First-principles data

Within r2SCAN, ordered BaTe<sub>1.5</sub>Se<sub>1.5</sub> (space group Cm, no. 8) is found to have a density of 5.81 g/cm^3, an E<sub>compound</sub> − E<sub>competing</sub> phases of 16 meV/atom and an E<sub>coh</sub> of 3.51 eV per atom.
Within r2SCAN, KSr<sub>2</sub>Ir<sub>6</sub>Si<sub>2</sub>As<sub>4</sub> (space group I4/mmm, no. 139) is found to have a density of 9.55 g/cm^3, an E<sub>compound</sub> − E<sub>competing</sub> phases of 60 meV/atom, an E<sub>coh</sub> of 5.23 eV per atom and a DOS(E<sub>F</sub>) of 0.36 per eV per atom.
Hg<sub>3</sub>O<sub>2</sub>F<sub>2</sub> (space group P4<sub>2</sub>/mbc, no. 135) was studied in r2SCAN, where its density equals 8.76 g/cm^3, its E<sub>compound</sub> − E<sub>competing</sub> phases equals 109 meV/atom and its E<sub>coh</sub> equals 2.09 eV per atom.
TiTa2C3 (space group I4/mmm) was studied in r2SCAN, where its density equals 11.40 g/cm^3, its E<sub>coh</sub> equals 8.08 eV per atom and its DOS(E<sub>F</sub>) equals 0.308 per eV per atom.
Within r2SCAN, NaInTe (space group Cmcm) is found to have a density of 4.59 g/cm^3, an E<sub>compound</sub> − E<sub>competing</sub> phases of 3 meV/atom and an E<sub>coh</sub> of 2.65 eV per atom.
CsY<sub>3</sub>Sc<sub>2</sub>Zr<sub>3</sub>N<sub>9</sub> (space group P3m1, no. 156) was studied in r2SCAN+rVV10, where its density equals 5.94 g/cm^3, its E<sub>compound</sub> − E<sub>competing</sub> phases equals 36 meV/atom, its E<sub>coh</sub> equals 6.53 eV per atom and its DOS(E<sub>F</sub>) equals 0.09 per eV per atom.
Within r2SCAN+U+rVV10, Co8(HPO2Cl)(H2PO2)7Cl8·8H2O (space group P1) is found to have a density of 2.55 g/cm^3 and an E<sub>compound</sub> − E<sub>competing</sub> phases of 31 meV/atom.
Within r2SCAN+rVV10, LiHgI<sub>3</sub> (space group P1, no. 1) is found to have a density of 5.30 g/cm^3, an E<sub>compound</sub> − E<sub>competing</sub> phases of 24 meV/atom and an E<sub>coh</sub> of 2.07 eV per atom.
CsCuMo<sub>3</sub>O<sub>10</sub> (space group Pnma, no. 62) was studied in r2SCAN+U, where its density equals 4.61 g/cm^3 and its E<sub>compound</sub> − E<sub>competing</sub> phases equals 1 meV/atom.
Within r2SCAN, TbYF6 (space group P321) is found to have a density of 6.52 g/cm^3 and an E<sub>compound</sub> − E<sub>competing</sub> phases of 24 meV/atom.
ZrNS (space group R-3m, no. 166) was studied in r2SCAN, where its density equals 4.78 g/cm^3, its E<sub>coh</sub> equals 5.74 eV per atom and its DOS(E<sub>F</sub>) equals 0.777 per eV per atom.
Within r2SCAN+D4, Hg2GeI6 (space group P-3m1) is found to have a density of 6.17 g/cm^3 and an E<sub>compound</sub> − E<sub>competing</sub> phases of 34 meV/atom.
Within r2SCAN, GaAsSe (space group P3m1, no. 156) is found to have a density of 4.68 g/cm^3, an E<sub>compound</sub> − E<sub>competing</sub> phases of 42 meV/atom and an E<sub>coh</sub> of 3.20 eV per atom.
Sr<sub>4</sub>ThB<sub>10</sub>C<sub>10</sub> (space group P4/m, no. 83) was studied in PBEsol, where its density equals 4.74 g/cm^3, its E<sub>compound</sub> − E<sub>competing</sub> phases equals 2 meV/atom and its DOS(E<sub>F</sub>) equals 0.16 per eV per atom.
BaNd<sub>2</sub>PdO<sub>5</sub> (space group P4/mbm, no. 127) was studied in r2SCAN+rVV10, where its density equals 7.60 g/cm^3 and its E<sub>compound</sub> − E<sub>competing</sub> phases equals -47 meV/atom.
ordered Mg<sub>0.5</sub>Cd<sub>0.5</sub>Se (space group P-4m2, no. 115) was studied in r2SCAN+rVV10, where its density equals 4.51 g/cm^3, its E<sub>compound</sub> − E<sub>competing</sub> phases equals 12 meV/atom and its E<sub>coh</sub> equals 3.22 eV per atom.
PtTi<sub>11</sub>O<sub>24</sub> (space group Cm, no. 8) was studied in r2SCAN, where its density equals 4.25 g/cm^3, its E<sub>compound</sub> − E<sub>competing</sub> phases equals 28 meV/atom and its E<sub>coh</sub> equals 6.56 eV per atom.
In the lab, Al4GeO8 (phase not stated) shows a density of 3.63 g/cm³. Within r2SCAN, Al4GeO8 (space group F-43m) is found to have a density of 4.12 g/cm^3, an E<sub>compound</sub> − E<sub>competing</sub> phases of 243 meV/atom and an E<sub>coh</sub> of 5.88 eV per atom.
CdZn<sub>2</sub>BeS<sub>4</sub> (space group I-42m, no. 121) was studied in r2SCAN+rVV10, where its density equals 4.13 g/cm^3, its E<sub>compound</sub> − E<sub>competing</sub> phases equals 16 meV/atom and its E<sub>coh</sub> equals 3.58 eV per atom.
KB<sub>4</sub>CN<sub>3</sub> (space group P6<sub>3</sub>/mmc, no. 194) was studied in r2SCAN, where its density equals 1.87 g/cm^3, its E<sub>compound</sub> − E<sub>competing</sub> phases equals 19 meV/atom and its E<sub>coh</sub> equals 6.29 eV per atom.
strontium gallate (SrGa<sub>2</sub>O<sub>4</sub>) (space group I-4, no. 82) was studied in r2SCAN, where its density equals 4.60 g/cm^3, its E<sub>compound</sub> − E<sub>competing</sub> phases equals 68 meV/atom and its E<sub>coh</sub> equals 5.08 eV per atom.
When TaSe2 (2H, P63/mmc) is measured, the density is 8.66 g/cm³. tantalum diselenide (TaSe<sub>2</sub>) (space group P-62c, no. 190) was studied in r2SCAN+D4, where its density equals 7.97 g/cm^3, its E<sub>compound</sub> − E<sub>competing</sub> phases equals 16 meV/atom and its DOS(E<sub>F</sub>) equals 0.47 per eV per atom.
Within r2SCAN, Pd<sub>13</sub>Tl<sub>3</sub> (space group Pmm2, no. 25) is found to have a density of 12.82 g/cm^3, an E<sub>compound</sub> − E<sub>competing</sub> phases of 33 meV/atom, an E<sub>coh</sub> of 3.88 eV per atom and a DOS(E<sub>F</sub>) of 0.83 per eV per atom.
Within r2SCAN, MgTiPd<sub>2</sub> (space group Fm-3m, no. 225) is found to have a density of 7.57 g/cm^3, an E<sub>compound</sub> − E<sub>competing</sub> phases of 28 meV/atom, an E<sub>coh</sub> of 4.26 eV per atom and a DOS(E<sub>F</sub>) of 0.75 per eV per atom.